compound & symmetry & system & theory & remark & result & measured \\
\hline
CoPd & P4/mmm & - & AM05 & - & density of states within about 0.2 eV of the Fermi energy 1.250 states/eV per atom; mean Fermi velocity ⟨v$_{F}$⟩ 3.203 10⁵ m/s; spin polarisation in the vicinity of the Fermi level -76.74 %; maximum site-projected spin moment 1.869 μB & CoPd (phase not stated): ordered moment 1.97 μB (for Co, neutron diffraction) \\
Nb$_{2}$CN & P3m1 & - & DFT (LDA) & - & density of states within about 0.2 eV of the Fermi energy 0.692 states/eV per atom & - \\
Hf$_{2}$Ti$_{2}$CN$_{3}$ & Cm & ε$_{biax}$ = +1.6% in the (001) plane & DFT-PBE & - & density of states within about 0.2 eV of the Fermi energy 0.371 states/eV per atom; energy relative to the unstrained structure 8.955 meV per atom; mean biaxial stress (tension positive) 8.109 GPa & - \\
AuAg$_{2}$Sn$_{3}$ & Fmm2 & -3% axial strain along [100] at fixed cross-section & PBE+D3(BJ) & - & density of states within about 0.2 eV of the Fermi energy 0.339 states/eV per atom; energy relative to the unstrained structure 8.324 meV per atom; uniaxial stress σ (positive in tension) -4.282 GPa & - \\
Pd$_{2}$InSb & Pmma & (010) biaxial strain, ε$_{∥}$ = +2%, ε$_{⊥}$ = 0 & DFT-PBEsol & - & density of states within about 0.2 eV of the Fermi energy 0.494 states/eV per atom & - \\
rock salt lanthanum monotelluride & - & - & DFT (LDA) & - & density of states within about 0.2 eV of the Fermi energy 0.560 states/eV per atom; mean Fermi velocity ⟨v$_{F}$⟩ 8.376 10⁵ m/s & - \\
TiRh & Pm$\bar{3}$m & with the lattice vectors of FeRh & DFT-PBEsol & - & density of states within about 0.2 eV of the Fermi energy 1.278 states/eV per atom; mean Fermi velocity ⟨v$_{F}$⟩ 3.751 10⁵ m/s & - \\
CoCuSn$_{2}$ & Pnnm & - & WC & - & density of states within about 0.2 eV of the Fermi energy 0.587 states/eV per atom & - \\
LaYV$_{2}$O$_{6}$ & P$\bar{3}$m1 & non-spin-polarized & DFT-r2SCAN & - & density of states within about 0.2 eV of the Fermi energy 1.198 states/eV per atom & - \\
Fe$_{3}$CoMnNi & P4mm & shear strain of +1.2% between the [001] and [110] directions & DFT (LDA) & doubtful & density of states within about 0.2 eV of the Fermi energy 1.584 states/eV per atom & - \\
RbBiO$_{3}$ & Pm$\bar{3}$m & -1.6% axial strain in the [110] direction & DFT-PBE & - & density of states within about 0.2 eV of the Fermi energy 0.539 states/eV per atom; energy relative to the unstrained structure 1.835 meV per atom; uniaxial stress σ (positive in tension) -2.245 GPa & - \\
iron diantimonide & Pnnm & ε$_{biax}$ = -2.25% in the (010) plane & DFT-PBE & doubtful & density of states within about 0.2 eV of the Fermi energy 0.366 states/eV per atom & - \\